Simulation summary

When an adlayer of Cp on Al-terminated NiAl(100) (slab cell with a surface area of 1.0 nm²) is calculated with optB88-vdW//rev-vdW-DF2 (remark: not checked against measurements), the ΔEf per adsorbate at 1.0 nm^-2 vs. CH4(g) and H2(g), mean is 3.65 eV, the ΔEf per adsorbate at 2.0 nm^-2 vs. CH4(g) and H2(g), mean is 3.70 eV, the ΔEf per adsorbate at 3.0 nm^-2 vs. CH4(g) and H2(g), mean is 3.74 eV and the ΔEf per adsorbate at 4.0 nm^-2 vs. CH4(g) and H2(g), mean is 4.40 eV. When an adlayer of IrCp on Ir(100) (slab cell with a surface area of 1.86 nm²) is calculated with rev-vdW-DF2 (remark: not checked against measurements), the average formation energy per adsorbed species at 0.5 per square nanometre, referred to solid iridium and the gases CH4 and H2 is 3.85 eV, the average formation energy per adsorbed species at 1.1 per square nanometre, referred to solid iridium and the gases CH4 and H2 is 3.92 eV, the average formation energy per adsorbed species at 1.6 per square nanometre, referred to solid iridium and the gases CH4 and H2 is 3.97 eV, the average formation energy per adsorbed species at 2.1 per square nanometre, referred to solid iridium and the gases CH4 and H2 is 4.01 eV, the average formation energy per adsorbed species at 2.7 per square nanometre, referred to solid iridium and the gases CH4 and H2 is 4.06 eV and the average formation energy per adsorbed species at 3.2 per square nanometre, referred to solid iridium and the gases CH4 and H2 is 4.33 eV. When an atomic P overlayer on Al/Cu-terminated η2-CuAl(001) (b < c < a setting) (slab cell with a surface area of 1.23 nm²) is calculated with r²SCAN+rVV10//rev-vdW-DF2 (remark: not checked against measurements; the surface itself rearranges), the ΔEf per adsorbate at 6.5 nm^-2 vs. PH3(g) and H2(g), mean is -0.89 eV. When an adlayer of NH2 on Si/Ti-terminated Ti5Si3(0001) (1.44 nm² cell) is calculated with optB88-vdW//rev-vdW-DF2 (remark: not checked against measurements; the program warned about an electronic state), the ΔEf per adsorbate at 0.7 nm^-2 vs. NH3(g) and H2(g), mean is -1.59 eV, the ΔEf per adsorbate at 2.8 nm^-2 vs. NH3(g) and H2(g), mean is -1.37 eV, the ΔEf per adsorbate at 4.2 nm^-2 vs. NH3(g) and H2(g), mean is -1.13 eV, the ΔEf per adsorbate at 6.9 nm^-2 vs. NH3(g) and H2(g), mean is -0.85 eV, the ΔEf per adsorbate at 8.3 nm^-2 vs. NH3(g) and H2(g), mean is -0.75 eV and the ΔEf per adsorbate at 9.7 nm^-2 vs. NH3(g) and H2(g), mean is -0.63 eV. When an adlayer of CH3O on Al/Cu-terminated θ-CuAl2(101) (1.41 nm² cell) is calculated with RPBE//rev-vdW-DF2 (remark: not checked against measurements), the adlayer energy of formation normalized per adsorbate, 0.7 adsorbates per nm², reference gases CH4, H2O and H2 is 0.44 eV and the adlayer energy of formation normalized per adsorbate, 7.1 adsorbates per nm², reference gases CH4, H2O and H2 is 0.63 eV. We ran rev-vdW-DF2 on an adlayer of atomic Ni on Ni/Si-terminated NiSi(010) (axes b < a < c) (slab cell with a surface area of 1.16 nm²) (remark: not checked against measurements; the surface itself rearranges; at best metastable in rev-vdW-DF2; lies above a mixture of thinner and denser layers in rev-vdW-DF2) and found that its integral formation energy per adsorbate at 10.4 nm⁻², Ni(s) reference is -0.14 eV. We ran optB88-vdW//rev-vdW-DF2 on an adsorbed layer of CN on Al-terminated Ni2Al3(10-11) (slab cell with a surface area of 1.21 nm²) (remark: not checked against measurements; the surface itself rearranges) and found that its adlayer energy of formation normalized per adsorbate, 9.1 adsorbates per nm², reference gases CH4, NH3 and H2 is 2.23 eV and its adlayer energy of formation normalized per adsorbate, 9.9 adsorbates per nm², reference gases CH4, NH3 and H2 is 2.29 eV. When SiH overlayer on Rh(100) (slab cell with a surface area of 1.16 nm²) is calculated with rev-vdW-DF2 (remark: a forced packing, past saturation), the ΔEf per adsorbate at 14.6 nm^-2 vs. SiH4(g) and H2(g), mean is -1.68 eV. We ran r²SCAN+rVV10//rev-vdW-DF2 on an adlayer of atomic P on Al/Ru-terminated RuAl(110) (1.01 nm² cell) (remark: not checked against measurements; the slab's lower magnetic state isn't used) and found that its ΔEf per adsorbate at 13.8 nm^-2 vs. PH3(g) and H2(g), mean is -1.15 eV and its ΔEf per adsorbate at 15.8 nm^-2 vs. PH3(g) and H2(g), mean is -0.93 eV. When a CH3C adlayer on Al-terminated D0₂₃ ZrAl3(110) (slab cell with a surface area of 1.47 nm²) is calculated with optB88-vdW//rev-vdW-DF2 (remark: not checked against measurements; the surface itself rearranges), the ΔEf per adsorbate at 8.2 nm^-2 vs. CH4(g) and H2(g), mean is 2.27 eV, the ΔEf per adsorbate at 8.8 nm^-2 vs. CH4(g) and H2(g), mean is 2.34 eV, the ΔEf per adsorbate at 9.5 nm^-2 vs. CH4(g) and H2(g), mean is 2.41 eV and the ΔEf per adsorbate at 10.2 nm^-2 vs. CH4(g) and H2(g), mean is 2.50 eV.